When ZrHfGe2Si2 (C2) (on the lattice of ZrTiGe2Si2) is calculated with PBEsol, the average DOS within approximately ±0.2 eV of the Fermi level is 0.298 states/eV per atom. We ran revPBE+D3(BJ) on PbSnPAs (R3m) and found that its calculated band gap is 0.52 eV. We ran rigid-ion Morse (force field) on cubic perovskite BaZrO3 (biaxial ε_∥ = +1.5%, (001) plane) and found that its wavenumber of the lowest-lying optical phonon at the Brillouin zone centre (negative if imaginary) is 128.3 1/cm. We ran PBEsol on Sr2SnTiO6 (I4/m) and found that its static k value is 30.8. When the Rh-Cu compound RhCu (R-3m) is calculated with MACE-MPA-0 (machine-learned potential), the atomic volume is 13.3 Å^3/atom. We ran PBEsol on magnesium silver chloride (MgAg6Cl8) (Fm-3m) (biaxial ε_∥ = +0.8%, (110) plane) and found that its atomic volume is 21.4 Å^3/atom. We ran PBEsol on ordered Sc0.5Al0.25In0.25N (Imma) (external pressure of 9 GPa) and found that its lattice constant a is 6.215 Å, its unit-cell edge length b is 8.704 Å, its c-axis lattice parameter is 6.189 Å, its mass density is 5.709 g/cm^3, its average nearest-neighbor distance ⟨d_NN⟩ is 2.143 Å and its minimum distance from N to its nearest neighbors is 2.101 Å. As measured, SrCl2 (Fm-3m) has a band gap of 7.5 eV. When cubic SrCl2 is calculated with GW (G0W0@PBE), the calculated smallest valence-to-conduction band gap at the same k-point is 8.082 eV. We ran PET-MAD-S 1.6+D3(BJ) (machine-learned potential) on Ca2WMoO8 (C2) and found that its Hill-averaged shear modulus G_H is 33.23 GPa, its isotropic Young's modulus in the Voigt–Reuss–Hill (VRH) scheme is 87.33 GPa, its isotropic Poisson ratio (VRH) is 0.314, its longitudinal wave speed c_L in a polycrystal is 4.940 km s⁻¹, its polycrystalline transverse sound velocity is 2.572 km s⁻¹ and its θ_D from elastic constants is 360.4 K. When the Mn-Fe-Al compound MnFe2Al (R-3m) (biaxial ε_∥ = +2%, (11-20) plane) is calculated with LDA (remark: doubtful), the E_strained − E_unstrained is 12.82 meV atom⁻¹. We ran PBE on tantalum tungsten titanium nitride (TaWTiN3) (Cm) (+0.5% uniaxial strain parallel to [010]) and found that its lattice constant a is 7.554 Å, its unit-cell edge length b is 2.915 Å, its c-axis lattice parameter is 5.748 Å, its mass density is 12.20 g/cm^3, its average nearest-neighbor distance ⟨d_NN⟩ is 2.166 Å and its minimum distance from Ta to its nearest neighbors is 2.171 Å. When barium titanium lead oxide (Ba2TiPbO6) (P4/mmm) (external pressure of 5 GPa) is calculated with PBE, the lattice constant a is 4.144 Å, the c-axis lattice parameter is 8.234 Å, the mass density is 7.348 g/cm^3, the average nearest-neighbor distance ⟨d_NN⟩ is 2.177 Å, the minimum distance from O to its nearest neighbors is 1.910 Å and the longest O–neighbour distance in the first coordination sphere is 2.072 Å.